{"compound": "ordered inverse spinel Zn2SnO4", "space_group": "#91", "system": "partner: Pt(111), face: (0 0 1)", "method": "a learned potential, on a structure that it relaxed and DFT didn't", "Wad on Pt(111) (MLIP energies and geometry, not DFT-relaxed) [J m-2]": 1.22, "wetting ratio with Pt(111) from a machine-learned potential (structure relaxed with that potential, not with DFT)": 0.28, "MLIP interfacial energy with Pt(111) (MLIP-relaxed geometry, no DFT relaxation) [J m-2]": 2.36}